Simulation summary

transition-state theory on r2SCAN on r2SCAN+rVV10 geometries gives one Kr atom in Al₂O₃ (amorphous) (remark: not checked against measurements; a learned potential made the glass; uncertain by an order of magnitude or more; a real film may be far more permeable; in some cells the gas only turns or shifts at the saddle, or one of the path's saddles is unconfirmed, so the barrier may be too low, or a lower path may be missing, or the top is approximate, as no saddle converged) a log10 of the permeability coefficient in mol/(m·s·Pa) at infinite dilution and 25 °C, median over 5 simulation cells of -129.6, a log10 of the permeability coefficient in mol/(m·s·Pa) at infinite dilution and 200 °C, median over 5 simulation cells of -87.0 and a log10 of the permeability coefficient in mol/(m·s·Pa) at infinite dilution and 400 °C, median over 5 simulation cells of -65.3.

r2SCAN ΔSCF gives B on Si's site next to Sb on Si's site in diamond cubic Si (space group Fd-3m) (charge 0, atom: Sb with 1 B at 2.31 Å and 3 Si at 2.58 Å, part of the defect) (remark: such values missed their lab check, which had only other elements; one k-point can split like atoms by about 0.3 eV) a Sb 3d core-level binding energy shift relative to substitutional Sb on the Si site in charge state +1 of -0.38 eV, an initial-state term of ΔEB(Sb 3d) (reference: Sb on the Si site, defect charge +1) of -0.40 eV and a final-state contribution to the Sb 3d core-level shift relative to Sb on the Si site in charge state +1 of 0.02 eV.